Calculated properties

formula  symmetry  system  functional  remark  result
a-HfO2 with an OH site density of 6.7 sites/nm²  -  tetrakis(dimethylamido)hafnium adsorbed on a full inhibitor layer of bis(dimethylamino)dimethylsilane (bound by SiMe2(NMe2)2 + H* → SiC4H12N* + C2H7N; 1.7 per nm²), less one molecule per cell,, A = 1.19 nm² per cell  r2SCAN+rVV10  one patch of a glass that a learned potential made  shortest distance from the molecule's N to the surface's H 1.82 Å; height of the precursor Hf atom above the topmost heavy atom of the undisturbed layer -1.7 Å; total Bader charge of the adsorbed molecule 0.08 e
c-BN  -  Be_{B}  DD-RSH-CAM  this method missed its lab check on levels  spectral width of the emission at T = 300 K (e⁻ capture, initial q = 0) 0.67 eV
FeB-type HfSi  -  -  r2SCAN + spin-orbit coupling  not checked against measurements  Sharvin conductance per unit area through the (111) plane 0.192 ×10¹⁵ S/m²; ballistic conductance per area, mean over all planes 0.187 ×10¹⁵ S/m²
amorphous indium zinc oxide (In:Zn = 2:1 in atomic ratio) with interstitial fluorine  -  fluoride site at q = -1, F–In bond lengths 2.08 and 2.12 Å, Fermi level at the CBM, referenced to ½F2  HISS  a learned potential made the glass; not checked against measurements; one site in one model  formation energy of the defect in the -1 charge state -3.89 eV
amorphous indium gallium oxide (In:Ga = 1:5 in atomic ratio) with interstitial hydrogen  -  180-atom model no. 2  HSE06 (relaxed in HSE06)  a learned potential made the glass; the activation energy is too high, to judge by measurements  E_m (long-range, from the deepest site), q = +1 1.36 eV
amorphous In-Ga-Zn oxide (In:Ga:Zn = 10:1:1)  -  O atom (bonded to 3 In and 1 Ga; 2.69 Å from the defect) at an O vacancy holding two H (charge 0; as two H on metals; the missing O was bonded to 2 In, 1 Ga and 1 Zn; nearest metals Ga at 2.2 Å, Zn at 2.2 Å, In at 2.2 Å, In at 2.3 Å and In at 3.6 Å)  DFT (r2SCAN)  not checked against measurements; a learned potential made the glass; with the core hole its sign may differ  initial-state contribution to the O 1s binding energy shift from the average over O atoms in the defect-free film 0.14 eV; initial-state O 1s core-level shift (CLS) from the same atom's binding energy in the pristine structure 0.07 eV
OH-functionalized amorphous SiO2 at 4.1 OH/nm²  -  etch step (*O)2Si(OH)2 + H3PO4(g) → (*O)Si(OH)2(OPO(OH)2) + *OH (H3PO4 breaking the Si-O back bond; once the site has reacted with 1 H2O), initial coordination shell of the reacting Si: 4 O at 1.61, 1.63, 1.63 and 1.63 Å, scissile bond 1.63 Å, supercell area 1.45 nm²  HSE06-D3(BJ)//r2SCAN+rVV10  one patch of a glass that a learned potential made; one site of one small amorphous model; the surface is metastable, as it has a lower form  computed pre-reaction bandgap of the thin slab with surface states 7.39 eV; HOMO level of the slab before the etch step (E_vac = 0) -9.03 eV; E_LUMO (slab, before reaction, vs. vacuum) -1.64 eV; computed E_gap (thin slab, incl. surface states, TS) 6.73 eV; computed band gap of the thin slab with adsorbed products, including surface states 7.33 eV
CuAu-ordered GaAlAs2  P-4m2  interstitial C, an ordered alloy, with the pure elements as reservoirs  rev-vdW-DF2 with HSE06 band edges  a lower state may be missing; not checked against measurements  formation energy with the Fermi level at midgap 4.40 eV; ground-state defect charge for E_F − E_V = E_g/2 -1 e